First-principles data

crystal, symmetry, system, theory, remark, result
wurtzite ZnTe, P63mc, Co on Zn's site, r2SCAN+rVV10 with HSE06 band edges, -, number of singly occupied orbitals in the 0 charge state 3; number of singly occupied orbitals in the -1 charge state 2
2H-CuScO₂, P6₃/mmc, antisite Sc on the Cu sublattice, r2SCAN with HSE06 band edges, further charges may be stable, (1−/2−) level relative to the valence band maximum 2.82 eV; (1−/2−) level's depth below the conduction band minimum 0.85 eV; (2−/4−) level relative to the valence band maximum 3.03 eV; (2−/4−) level's depth below the conduction band minimum 0.64 eV
triclinic WO3, P-1, interstitial Cu, r2SCAN with HSE06 band edges, further charges may be stable, number of singly occupied orbitals in the +3 charge state 0.00; number of singly occupied orbitals in the +2 charge state 1; number of singly occupied orbitals in the +1 charge state 0.00
Ba₇TeSe₅, Cmcm, "(130) surface plane, top layer BaTe (out of BaTeSe₂), then 2 Ba, 2 Se (out of BaTeSe₂) and 2 Ba", r2SCAN+rVV10, -, surface energy 0.46 J/m^2
Cd5OS4, I-4m2, interstitial H, DD-RSH-CAM, -, (1+/0) level relative to the valence band maximum 2.25 eV; (1+/0) level's depth below the conduction band minimum 0.02 eV
huntite (CaMg₃(CO₃)₄), -, native Mg interstitial, r2SCAN with HSE06 band edges, further charges may be stable, (2+/1+) level relative to the valence band maximum 4.34 eV; (2+/1+) level's depth below the conduction band minimum 2.69 eV; (1+/0) level relative to the valence band maximum 4.68 eV; (1+/0) level's depth below the conduction band minimum 2.36 eV
Te₂O₃F₂, P1̄, "Sb substituting for Te, 2i site at (0.36, 0.03, 0.76), under the growth conditions most favorable for the defect", r2SCAN+rVV10 with HSE06 band edges, further charges may be stable, defect formation energy at mid-gap 0.46 eV
Ba₃InSe₄Br, I4/mcm, Sn substituting for In, r2SCAN+rVV10 with HSE06 band edges, -, ZPL position for hole capture by a center of charge 0 2.18 eV; relaxation energy for hole capture in charge state 0 0.70 eV; average phonon energy for hole capture in charge state 0 22 meV; Huang–Rhys factor (lower bound) for hole capture in the 0 charge state 32.1; classical barrier ΔE_b for non-radiative hole capture in the 0 charge state 0.77 eV; photoluminescence peak energy for radiative recombination of a valence-band hole with the defect in charge state 0 1.47 eV
beta-Si3N4, P63/m, Ti on Si's site next to a vacancy of N, HSE, -, (3+/1+) level relative to the valence band maximum 0.32 eV; (3+/1+) level's depth below the conduction band minimum 5.46 eV; (1+/0) level relative to the valence band maximum 1.87 eV; (1+/0) level's depth below the conduction band minimum 3.91 eV; (0/1−) level relative to the valence band maximum 2.83 eV; (0/1−) level's depth below the conduction band minimum 2.94 eV
C₈H₁₃CdCl₂N₅O₄, P1̄, "H monovacancy, 2i site at (0.02, 0.88, 0.15)", r2SCAN+rVV10 with HSE06 band edges, -, (1+/1−) level relative to the valence band maximum 2.05 eV; (1+/1−) level's depth below the conduction band minimum 2.40 eV
PbSnTe₂, R3m, "(101̄4) surface plane, top layer Pb, then Te, from the bulk band edges", r2SCAN+rVV10, -, electron affinity 4.10 eV
Sc₅SiTe₅, C2/m, "(001) surface plane, top layer a half layer of Te, then Te and Sc", r2SCAN+rVV10, -, Δz of surface Te (positive away from the slab center) 0.07 Å
BaIrF₆, R3̄, -, r²SCAN, -, net spin moment 0.12 Bohr magnetons per atom
polar orthorhombic HfO₂, Pca2₁, Sr substituting for Hf paired with Ta substituting for Hf, HSE, -, net magnetic moment of the defect with charge -1 0 Bohr magnetons; net magnetic moment of the defect with charge -2 1 Bohr magnetons
Cs2Te3, Cmc21, "O on Te's site, site 8b at 0.25 0.33 0.85", HSE, further charges may be stable, (2+/0) level relative to the valence band maximum 0.22 eV; (2+/0) level's depth below the conduction band minimum 0.94 eV
β-Ga₂O₃, -, Fe substituting for Ga paired with S substituting for O, HSE, -, metastable (3+/2+) level relative to the valence band maximum 0.71 eV; metastable (3+/2+) level's depth below the conduction band minimum 3.47 eV; metastable (2+/1+) level relative to the valence band maximum 1.79 eV; metastable (2+/1+) level's depth below the conduction band minimum 2.39 eV; metastable (1+/0) level relative to the valence band maximum 1.38 eV; metastable (1+/0) level's depth below the conduction band minimum 2.80 eV